Computed values

Task: estimate the DD-RSH-CAM result for a Mg antisite on the Ga site in ordered inverse spinel magnesium gallate (space group P4$_1$22) (4b (0.5, 0.24, 0)) (remark: further charges may be stable).
Answer: (+/-) defect level above the top of the valence band 2.00 eV and (+/-) defect level below the bottom of the conduction band 4.36 eV